Computed values

## amorphous oxide with a metal composition of In:Ga:Zn = 1:4:1, Ga atom (bonded to 4 O; 2.75 Å from the defect) at interstitial H (charge -1; as H on metal; nearest metals Zn at 1.6 Å, Ga at 1.8 Å, Ga at 2.4 Å, Ga at 2.8 Å and Ga at 2.9 Å)
LAK on r²SCAN geometries results
remark: such values missed their lab check; a learned potential made the glass; usually not the lowest form at this charge; includes a lasting rearrangement of the glass
gallium-71 quadrupolar coupling C_Q: 22.9 MHz